Calculated properties

Hf2PdCu (P4/mmm), (110) surface, 4.6 Å film / r²SCAN+SOC (remark: doubtful: it includes the strain energy of another functional's geometry) / surface energy 1.8 J/m2
PdAu2Zn2(0001) surface (R-3m), 9.5 Å slab / DFT (PBEsol) / surface energy 1.1 J/m2
Hf3Ni2Si4(010) surface (C2/m), 7.8 Å slab / hybrid DFT (HSE06) (remark: doubtful: it includes the strain energy of another functional's geometry) / surface energy 2.0 J/m2
Cs2OsCl5Br(100) surface (I4mm), 7.3 Å slab / DFT (PBEsol) / surface energy 0.1 J/m2
SrNi4Sn2(101) surface (I4/mcm), 13.7 Å slab / DFT (r2SCAN) / surface energy 1.2 J/m2
RbGeF2Cl (P21/m), (010) surface, 12.0 Å film / hybrid DFT (HSE06) / surface energy 0.1 J/m2
VPtB (Cmcm), (001) surface, 10.2 Å film / DFT (r2SCAN) / surface energy 2.9 J/m2
Ba2PbF6(001) surface (Immm), 12.8 Å slab / DFT (r2SCAN) / surface energy 0.5 J/m2